Calculated properties

According to DFT-LDA, NbGaBi intermetallic (Cc, no. 9) has an electronic density of states near the Fermi level (within about 0.4 eV) of 0.576 states/eV per atom.
At the DFT (PBEsol) level, Al2C3N3Zr8 (P-3m1, no. 164) shows an electronic density of states near the Fermi level (within about 0.4 eV) of 0.382 states/eV per atom.
At the PBE+D3(BJ) level, the cadmium tin oxide CdSn5O6 (Pmm2, no. 25) (-3% (001) biaxial strain) shows an electronic density of states near the Fermi level (within about 0.4 eV) of 0.130 states/eV per atom, a total energy per atom referenced to zero strain of 16.48 meV/atom and a ⟨σ∥⟩ (tension positive) of -5.502 GPa.
At the DFT-LDA level, B3Ga3N4P2 (P3m1, no. 156) shows an electronic density of states near the Fermi level (within about 0.4 eV) of 0.234 states/eV per atom.
According to rSCAN, FeIn2 (Fmmm) has an electronic density of states near the Fermi level (within about 0.4 eV) of 0.495 states/eV per atom and a largest local magnetic moment (spin contribution) of 2.624 μB.
According to LAK, Be2NiAgAl2 intermetallic (Pm, no. 6) (under an applied pressure of 12 GPa) has an electronic density of states near the Fermi level (within about 0.4 eV) of 0.277 states/eV per atom.
At the DFT (PBEsol) level, ζ-Mn2N (Pbcn) shows an electronic density of states near the Fermi level (within about 0.4 eV) of 0.792 states/eV per atom, a spin polarization near the Fermi level of 5.19 % and a largest local magnetic moment (spin contribution) of 2.058 μB. In experiments on it, the ordered moment is 1.4 μB (ξ-Fe2N type, for Mn, 230 K, neutron diffraction).
According to DFT (PBEsol), Hf5CrN6 (P4/mmm) has an electronic density of states near the Fermi level (within about 0.4 eV) of 0.322 states/eV per atom, a spin polarization near the Fermi level of 1.94 % and a largest local magnetic moment (spin contribution) of 2.564 μB.
According to DFT (PBEsol), the iron zinc oxide FeZnO2 (C2/m, no. 12) (cell parameters taken from FeNiO2) (remark: doubtful) has an electronic density of states near the Fermi level (within about 0.4 eV) of 0.557 states/eV per atom.
According to WC, L10 MnPd (P4/mmm, no. 123) (under +3% shear between [100] and [001]) has an electronic density of states near the Fermi level (within about 0.4 eV) of 0.481 states/eV per atom and a largest local magnetic moment (spin contribution) of 3.810 μB. In the lab, unstrained MnPd (CuAuI type, P4/mmm) shows an ordered moment of 4.4 μB (for Mn, 298 K, neutron diffraction).
At the MS2 level, Te (tellurium) (C2/m, no. 12) (under an applied pressure of 1 GPa) (remark: doubtful: the k-mesh, or the interpolation on it, may be too coarse) shows an electronic density of states near the Fermi level (within about 0.4 eV) of 0.443 states/eV per atom.
At the DFT-LDA level, Fe3TlTe3 (P63/m) (+0.8% uniaxial strain along [0001]) shows an electronic density of states near the Fermi level (within about 0.4 eV) of 0.713 states/eV per atom, a spin polarization near the Fermi level of 38.05 % and a largest local magnetic moment (spin contribution) of 2.017 μB.